Simulation summary

C2Si5Sn (#25), shear strain of +1.8% between the [010] and [100] directions; vdW-DF-cx; DOS near E_F (about ±0.2 eV): 0.287 states/eV per atom; strain-induced change in total energy: 0.894 meV per atom; shear stress component: 1.064 GPa
PbSiGe2 (Amm2), -1.6% uniaxial strain along [100]; OFR2; DOS near E_F (about ±0.2 eV): 0.084 states/eV per atom
Ca2CdGe3Pt4 (#115); DFT-LDA; DOS near E_F (about ±0.2 eV): 0.553 states/eV per atom
HfPt2Se5Te (#156); r2SCAN+rVV10; DOS near E_F (about ±0.2 eV): 0.105 states/eV per atom; G_VRH: 26.57 GPa; Young's modulus (Voigt–Reuss–Hill average): 65.09 GPa; elastic constant C11: 141.6 GPa; elastic constant C12: 38.20 GPa; elastic constant C13: 20.67 GPa
B2Ir2Y (#70); HSE; DOS near E_F (about ±0.2 eV): 0.325 states/eV per atom
GeSi3Sn4 (#156), under an applied pressure of 3 GPa; GGA-PBEsol; DOS near E_F (about ±0.2 eV): 0.280 states/eV per atom
In2Ni2Sr (#12); HSE; DOS near E_F (about ±0.2 eV): 0.419 states/eV per atom; G_VRH: 26.76 GPa; Young's modulus (Voigt–Reuss–Hill average): 69.59 GPa; Poisson's ratio (Voigt–Reuss–Hill average): 0.300; isotropic aggregate V_P: 3.731 km s⁻¹; polycrystalline shear wave velocity: 1.994 km s⁻¹
Hf5CoZn4 (P4/mmm); GGA-PBEsol; DOS near E_F (about ±0.2 eV): 0.500 states/eV per atom; G_VRH: 33.55 GPa; Young's modulus (Voigt–Reuss–Hill average): 92.96 GPa; elastic constant C11: 178.2 GPa; elastic constant C12: 115.1 GPa; elastic constant C13: 118.3 GPa
rock-salt HfN, uniaxial strain ∥ [111]: +1.2%; TASK; DOS near E_F (about ±0.2 eV): 0.284 states/eV per atom; Fermi velocity averaged over the Fermi surface: 11.45 10⁵ m/s
AlTi5 (#189); GGA-PBEsol; DOS near E_F (about ±0.2 eV): 0.870 states/eV per atom
CoAuInSb (P2/m); DFT-LDA; DOS near E_F (about ±0.2 eV): 0.571 states/eV per atom
IrPb2 (C2/m); GGA-PBEsol; DOS near E_F (about ±0.2 eV): 0.540 states/eV per atom